Simulation summary

Crystal  Space group  Case  Method  Remark  (+1/0) CTL above the VBM [eV]  (+1/0) CTL below the CBM [eV]  (0/-1) CTL above the VBM [eV]  (0/-1) CTL below the CBM [eV]
carbon  Fd-3m  substitutional Br impurity  r2SCAN with HSE06 band edges  the host's gap may be too narrow  3.04  2.25  4.11  1.18